Computed values

At the r²SCAN level, V4GeSiN2 in P-6m2 shows a density of states within about 0.2 eV of the Fermi level of 0.812 states/eV per atom.
According to GGA-PBEsol, InLiCs2Cl6 in P-3m1 (+0.75% uniaxial strain along [1-100]) has an energy relative to the unstrained cell of 0.116 meV/atom and a uniaxial stress, positive in tension of 0.175 GPa.
At the DFT-LDA level, CdAg2GeTe2Se2 in C2 (-1.5% biaxial strain in the (100) plane) shows an energy relative to the unstrained cell of 1.555 meV/atom and a mean in-plane stress, positive in tension of -0.606 GPa.
At the r²SCAN+SOC level, PtPd2V in P4/mmm (-0.8% biaxial strain in the (100) plane) shows a density of states within about 0.2 eV of the Fermi level of 0.858 states/eV per atom, a largest spin moment on one atom of 1.652 μB and a largest orbital moment on one atom, in size of 0.069 μB.
According to SevenNet-0 (machine-learned potential), AlAu2CaS4 in I-42m has a formation energy of -0.84 eV per atom.
According to r²SCAN, CdAsS2Br in C2/m has a mean electron effective mass of 0.40 electron masses.
At the WC level, RuTi2Ta in P4/mmm (remark: doubtful: it includes the strain energy of another functional's geometry) shows a formation energy of -0.35 eV per atom.
At the rev-vdW-DF2 level, BiCdInBr4Cl2 in C2 (remark: doubtful: it includes the strain energy of another functional's geometry) shows a formation energy of -1.02 eV per atom.
According to r²SCAN, BiSbO3 in Pna21 (-1.5% uniaxial strain along [100]) has a lowest optical phonon at the zone centre (negative if imaginary) of 33.67 cm⁻¹, a mean electronic relative permittivity of 4.937 and a long-wavelength refractive index (mean over directions) of 2.222.
At the r²SCAN level, Cu3KSe2 in P-3m1 (remark: doubtful: two programs disagree under PBEsol) shows a lattice constant c of 6.512 Å and a mean distance from the K site to its 6 nearest neighbours of 3.362 Å.
At the HSE level, Cd2Pb4S3Se3 in C2/m (+1.5% uniaxial strain along [010]) shows a lattice constant a of 7.260 Å, a lattice constant b of 12.70 Å, a lattice constant c of 7.263 Å, a density of 7.376 g/cm³, a mean distance to the nearest neighbour of 2.842 Å and a shortest distance from Pb to its first shell of neighbours of 2.911 Å.
According to vdW-DF, Al2Mg2Te4Se in P-3m1 has a computed smallest direct gap of 0.797 eV.
At the r²SCAN level, Ag2AcBSe2S2 in C2 shows a density of 6.490 g/cm³, a mean distance to the nearest neighbour of 2.271 Å, a lattice constant a of 9.409 Å, a lattice constant b of 7.569 Å, a lattice constant c of 6.736 Å and a β of the conventional cell of 133.9 °.
At the GGA-PBEsol level, WSc2N4 in Fddd (remark: doubtful) shows a static dielectric constant of 33.6.
According to HISS+SOC, AlIn3As2Sb2 in P3m1 (at 4 GPa) has a volume of 27.9 Å³ per atom.
According to r²SCAN, RhZrP in F-43m has a lattice constant a of 5.960 Å, a density of 7.062 g/cm³, a mean distance to the nearest neighbour of 2.581 Å and a mean distance from P to its 4 nearest neighbours of 2.581 Å.
According to MACE-MPA-0 (machine-learned potential), Hf5Mg in P4/mmm has a bulk modulus of 88 GPa.
At the N12 level, LiNbOsPb in F-43m shows a lowest optical phonon at the zone centre (negative if imaginary) of 155.5 cm⁻¹ and a birefringence (extraordinary less ordinary index) of 0.000.
According to DFT-LDA, Mo2SbP in Pmn2_1 (remark: doubtful: it includes the strain energy of another functional's geometry) has a formation energy of -0.21 eV per atom.
According to HSE, A15 RhNb3 (+1% uniaxial strain along [110], other dimensions held) (remark: without LO-TO splitting) has a highest zone-center phonon frequency of 323 cm⁻¹.
According to GGA-PBEsol, Al4P2BiSb in P-4m2 has a formation energy of -0.21 eV per atom.
At the TPSS level, Mo2Cu in I4/mmm shows a volume of 14.5 Å³ per atom.
At the MACE-MPA-0+D3(BJ) (machine-learned potential) level, Sn2ZrS4Se2 in P3m1 shows a bulk modulus of 38 GPa.
According to PET-OMAD-S (machine-learned potential), Pd2GeSb in Pmc2_1 has a lowest optical phonon at the zone centre (negative if imaginary) of 68.91 cm⁻¹.